AlB2-type MgB2 (P6/mmm), +1.5% shear strain between [1-100] and [11-20] / PBEsol / lowest optical-branch frequency at the BZ center (negative for an imaginary mode): 334.9 cm-1
Sc3InO6 (P-3m1, No. 164) / SevenNet-l3i5 (machine-learned potential) / lowest optical-branch frequency at the BZ center (negative for an imaginary mode): 73.24 cm-1
CdGaAsO (R3m, No. 160) / MACE-MPA-0 (machine-learned potential) / lowest optical-branch frequency at the BZ center (negative for an imaginary mode): 50.90 cm-1
Cs2KWF6 (Fm-3m, No. 225) / r2SCAN / lowest optical-branch frequency at the BZ center (negative for an imaginary mode): -43.00 cm-1
ordered AgIn0.5Ga0.5Se2 (I-42m, No. 121) / r2SCAN / lowest optical-branch frequency at the BZ center (negative for an imaginary mode): 32.93 cm-1 / orientation-averaged phonon thermal conductivity at 300 K: 1.062 W/(m K) / in-plane (⊥ c) lattice thermal conductivity at 300 K: 1.184 W/(m K) / mean phonon thermal conductivity κph at 300 K, excluding phonon-isotope scattering: 1.067 W/(m K)
germanium disulfide (Fdd2, No. 43), [001]–[010] shear strain: +4.5% / PBEsol / lowest optical-branch frequency at the BZ center (negative for an imaginary mode): 27.71 cm-1 / average electronic part of the relative permittivity: 4.755 / direction-averaged n(0): 2.180; vs lab value: unstrained GeS2 (orthorhombic, Fdd2): refractive index 2.25 (single crystal, least principal value, yellow light)
InGa5Bi6 (P3m1, No. 156) / r2SCAN / lowest optical-branch frequency at the BZ center (negative for an imaginary mode): 20.13 cm-1
titanium ditelluride (P6_3mc, No. 186), biaxially strained by +1.5% in the (0001) plane / rVV10 / lowest optical-branch frequency at the BZ center (negative for an imaginary mode): 19.62 cm-1
Fe2PtPd (P4/mmm, No. 123), biaxially strained by +0.8% in the (001) plane / PBEsol / lowest optical-branch frequency at the BZ center (negative for an imaginary mode): 112.6 cm-1
Ti2InC (P63/mmc), -0.75% uniaxial strain along [0001] / PBEsol / lowest optical-branch frequency at the BZ center (negative for an imaginary mode): 69.05 cm-1
Pb5CdSe3Te3 (P3m1, No. 156) / PBEsol0 / lowest optical-branch frequency at the BZ center (negative for an imaginary mode): 27.72 cm-1
SrSc2Se4 (Fd-3m), on the lattice of SrLu2Se4 / PBEsol / lowest optical-branch frequency at the BZ center (negative for an imaginary mode): 60.93 cm-1 / average electronic part of the relative permittivity: 6.661 / direction-averaged n(0): 2.581 / extraordinary minus ordinary refractive index: 0.000
ordered Al0.25Ga0.75P0.75Sb0.25 (P3m1, No. 156) / PBEsol / lowest optical-branch frequency at the BZ center (negative for an imaginary mode): 41.47 cm-1 / orientation-averaged phonon thermal conductivity at 300 K: 19.08 W/(m K) / in-plane (⊥ c) lattice thermal conductivity at 300 K: 23.84 W/(m K) / mean phonon thermal conductivity κph at 300 K, excluding phonon-isotope scattering: 19.47 W/(m K)
ordered Ga0.5Al0.5P0.75As0.25 (P3m1, No. 156) / PET-OMAD-S (machine-learned potential) / lowest optical-branch frequency at the BZ center (negative for an imaginary mode): 51.65 cm-1
magnesium orthogermanate (Fd-3m, No. 227), uniaxial strain ε = -1.5% along [001] / PET-OMAD-S (machine-learned potential) / lowest optical-branch frequency at the BZ center (negative for an imaginary mode): 190.2 cm-1
PbWO3 (Pm-3m) / LDA / lowest optical-branch frequency at the BZ center (negative for an imaginary mode): 63.02 cm-1
PbSnSSe (R3m, No. 160), ε = +1.6% along [1-100], all other strain components zero / r2SCAN / lowest optical-branch frequency at the BZ center (negative for an imaginary mode): 22.53 cm-1
Sc2Se2Te (R-3m, No. 166) / LDA / lowest optical-branch frequency at the BZ center (negative for an imaginary mode): 65.80 cm-1
Zn2Al (Cmmm, No. 65), lattice fixed to that of Ag2Al / r2SCAN / lowest optical-branch frequency at the BZ center (negative for an imaginary mode): 42.30 cm-1
Ba3ZnN2O (P4/mmm, No. 123) / PBEsol / lowest optical-branch frequency at the BZ center (negative for an imaginary mode): 40.65 cm-1
MgRuSn (Pmmm, No. 47), lattice fixed to that of MgRuGa / r2SCAN / lowest optical-branch frequency at the BZ center (negative for an imaginary mode): 119.5 cm-1
YGaV2O8 (I-4, No. 82), lattice fixed to that of YScV2O8 / PBEsol / lowest optical-branch frequency at the BZ center (negative for an imaginary mode): -88.46 cm-1 / average electronic part of the relative permittivity: 6.074 / direction-averaged n(0): 2.465 / extraordinary minus ordinary refractive index: -0.193
TaO2H (R3m, No. 160) / HSE06+D3 / lowest optical-branch frequency at the BZ center (negative for an imaginary mode): 401.6 cm-1
CuGeF6 (P-1, No. 2) / r2SCAN / lowest optical-branch frequency at the BZ center (negative for an imaginary mode): 119.5 cm-1
paraelectric barium aluminate, uniaxial strain ε = +0.75% along [1-100] / HSE06 / lowest optical-branch frequency at the BZ center (negative for an imaginary mode): 38.50 cm-1
lead(IV) sulfide (Fd-3m, No. 227) / HSE06 / lowest optical-branch frequency at the BZ center (negative for an imaginary mode): 34.02 cm-1
MgYScHfO6 (R3), -2.4% biaxial strain in the (0001) plane / PBEsol / lowest optical-branch frequency at the BZ center (negative for an imaginary mode): 146.9 cm-1 / average electronic part of the relative permittivity: 4.331 / direction-averaged n(0): 2.081 / extraordinary minus ordinary refractive index: -0.023
LaFeSb2 (P4/nmm, No. 129) / r2SCAN (remark: not the ground state; doubtful) / lowest optical-branch frequency at the BZ center (negative for an imaginary mode): 61.50 cm-1
FeSi-type PtAl, biaxially strained by +1.6% in the (111) plane / optPBE-vdW / lowest optical-branch frequency at the BZ center (negative for an imaginary mode): 81.60 cm-1
ordered Cs0.25K0.75Cl (Cmmm, No. 65), biaxially strained by +3% in the (010) plane / PET-OMAD-S (machine-learned potential) / lowest optical-branch frequency at the BZ center (negative for an imaginary mode): 45.11 cm-1
Al2TeSSe (Cc, No. 9) / r2SCAN / lowest optical-branch frequency at the BZ center (negative for an imaginary mode): 54.99 cm-1 / average electronic part of the relative permittivity: 4.950 / direction-averaged n(0): 2.225
FePtNi10 (C2/m, No. 12) / PBEsol / lowest optical-branch frequency at the BZ center (negative for an imaginary mode): 115.2 cm-1